Computed values

Compound	System	Theory	Smallest Re-W spacing around the Re solute [Å]	Bader charge of the Re solute [e]	Volume of the Voronoi polyhedron around the Re solute [Å^3]
Re segregated at the Σ9 (114)[11̄0] symmetric tilt grain boundary in bcc W	ground-state solute position, one solute per 0.85 nm² of boundary	r²SCAN	2.57	-0.93	15.3